Calculated properties

Compound, System, Theory, Remark, Electric quadrupole coupling constant C_Q of the O-17 nucleus [MHz]
amorphous InGaZnO₄ with a low mass density of 5.24 g cm⁻³, "O atom (bonded to 1 In, 1 Ga and 1 Zn; 2.92 Å from the defect) at an O vacancy holding one H (charge -1; as H on metal; the missing O was bonded to 1 In, 1 Ga and 1 Zn; nearest metals Ga at 1.7 Å, Zn at 1.9 Å, Zn at 2.9 Å, In at 3.2 Å and In at 3.6 Å)", HSE06 on r²SCAN geometries, "such values missed their lab check; a learned potential made the glass; it may ionize in a larger cell; metals trap two of the electrons, and in HSE06 such forms are almost never as stable as charge +1", 4.71